Formula  Symmetry  System  Method  Remark  Result
Lu3Al3V2O12  Ia-3d  temperature: 300  Boltzmann equation in PET-OMat, on a structure that the potential relaxed and DFT didn't  -  mean lattice thermal conductivity at 300 K by the Boltzmann equation in a learned potential 3.97 W/(m K); lattice thermal conductivity in its best direction at 300 K by the Boltzmann equation in a learned potential 3.97 W/(m K); lattice thermal conductivity in its worst direction at 300 K by the Boltzmann equation in a learned potential 3.97 W/(m K); ratio of the best direction's lattice thermal conductivity to the worst's at 300 K by the Boltzmann equation in a learned potential 1.00; mean lattice thermal conductivity with one isotope of each element at 300 K by the Boltzmann equation in a learned potential 3.97 W/(m K); mean width of the phonons, as a share of their frequency, at 300 K by the Boltzmann equation in a learned potential 2.38 %
NaBaBr3  Pnma  temperature: 300  Boltzmann equation in PET-MAD, on a structure that the potential relaxed and DFT didn't  -  mean lattice thermal conductivity at 300 K by the Boltzmann equation in a learned potential 0.43 W/(m K); lattice thermal conductivity in its best direction at 300 K by the Boltzmann equation in a learned potential 0.48 W/(m K); lattice thermal conductivity in its worst direction at 300 K by the Boltzmann equation in a learned potential 0.39 W/(m K); ratio of the best direction's lattice thermal conductivity to the worst's at 300 K by the Boltzmann equation in a learned potential 1.24; mean lattice thermal conductivity with one isotope of each element at 300 K by the Boltzmann equation in a learned potential 0.43 W/(m K); mean width of the phonons, as a share of their frequency, at 300 K by the Boltzmann equation in a learned potential 7.00 %
scandium orthoborate  R-3c  temperature: 300  Boltzmann equation in PET-MAD, on a structure that the potential relaxed and DFT didn't  -  mean lattice thermal conductivity at 300 K by the Boltzmann equation in a learned potential 16.38 W/(m K); lattice thermal conductivity in its best direction at 300 K by the Boltzmann equation in a learned potential 17.00 W/(m K); lattice thermal conductivity in its worst direction at 300 K by the Boltzmann equation in a learned potential 16.08 W/(m K); ratio of the best direction's lattice thermal conductivity to the worst's at 300 K by the Boltzmann equation in a learned potential 1.06; mean lattice thermal conductivity with one isotope of each element at 300 K by the Boltzmann equation in a learned potential 16.53 W/(m K); mean width of the phonons, as a share of their frequency, at 300 K by the Boltzmann equation in a learned potential 1.24 %
CdInGaGeP4  I-4  temperature: 300  Boltzmann equation in PET-MAD, on a structure that the potential relaxed and DFT didn't  -  mean lattice thermal conductivity at 300 K by the Boltzmann equation in a learned potential 19.96 W/(m K); lattice thermal conductivity in its best direction at 300 K by the Boltzmann equation in a learned potential 20.83 W/(m K); lattice thermal conductivity in its worst direction at 300 K by the Boltzmann equation in a learned potential 18.21 W/(m K); ratio of the best direction's lattice thermal conductivity to the worst's at 300 K by the Boltzmann equation in a learned potential 1.14; mean lattice thermal conductivity with one isotope of each element at 300 K by the Boltzmann equation in a learned potential 20.84 W/(m K); mean width of the phonons, as a share of their frequency, at 300 K by the Boltzmann equation in a learned potential 0.52 %
BaLaY3Ge3O13  P63  temperature: 300  Boltzmann equation in PET-MAD, on a structure that the potential relaxed and DFT didn't  -  mean lattice thermal conductivity at 300 K by the Boltzmann equation in a learned potential 1.03 W/(m K); lattice thermal conductivity in its best direction at 300 K by the Boltzmann equation in a learned potential 1.23 W/(m K); lattice thermal conductivity in its worst direction at 300 K by the Boltzmann equation in a learned potential 0.93 W/(m K); ratio of the best direction's lattice thermal conductivity to the worst's at 300 K by the Boltzmann equation in a learned potential 1.32; mean lattice thermal conductivity with one isotope of each element at 300 K by the Boltzmann equation in a learned potential 1.03 W/(m K); mean width of the phonons, as a share of their frequency, at 300 K by the Boltzmann equation in a learned potential 3.77 %
HgAs4  P212121  temperature: 300  Boltzmann equation in PET-MAD, on a structure that the potential relaxed and DFT didn't  -  mean lattice thermal conductivity at 300 K by the Boltzmann equation in a learned potential 0.67 W/(m K); lattice thermal conductivity in its best direction at 300 K by the Boltzmann equation in a learned potential 0.73 W/(m K); lattice thermal conductivity in its worst direction at 300 K by the Boltzmann equation in a learned potential 0.55 W/(m K); ratio of the best direction's lattice thermal conductivity to the worst's at 300 K by the Boltzmann equation in a learned potential 1.33; mean lattice thermal conductivity with one isotope of each element at 300 K by the Boltzmann equation in a learned potential 0.67 W/(m K); mean width of the phonons, as a share of their frequency, at 300 K by the Boltzmann equation in a learned potential 2.16 %
gallium(II) oxide  Cmc21  temperature: 300  Boltzmann equation in PET-MAD, on a structure that the potential relaxed and DFT didn't  -  mean lattice thermal conductivity at 300 K by the Boltzmann equation in a learned potential 16.91 W/(m K); lattice thermal conductivity in its best direction at 300 K by the Boltzmann equation in a learned potential 19.38 W/(m K); lattice thermal conductivity in its worst direction at 300 K by the Boltzmann equation in a learned potential 12.41 W/(m K); ratio of the best direction's lattice thermal conductivity to the worst's at 300 K by the Boltzmann equation in a learned potential 1.56; mean lattice thermal conductivity with one isotope of each element at 300 K by the Boltzmann equation in a learned potential 17.13 W/(m K); mean width of the phonons, as a share of their frequency, at 300 K by the Boltzmann equation in a learned potential 0.97 %
vanadium difluoride  Pnma  temperature: 300  Boltzmann equation in PET-OMat, on a structure that the potential relaxed and DFT didn't  without scattering by spins  mean lattice thermal conductivity at 300 K by the Boltzmann equation in a learned potential 13.75 W/(m K); lattice thermal conductivity in its best direction at 300 K by the Boltzmann equation in a learned potential 26.32 W/(m K); lattice thermal conductivity in its worst direction at 300 K by the Boltzmann equation in a learned potential 7.38 W/(m K); ratio of the best direction's lattice thermal conductivity to the worst's at 300 K by the Boltzmann equation in a learned potential 3.57; mean lattice thermal conductivity with one isotope of each element at 300 K by the Boltzmann equation in a learned potential 13.77 W/(m K); lattice thermal conductivity along a at 300 K by the Boltzmann equation in a learned potential 7.54 W/(m K)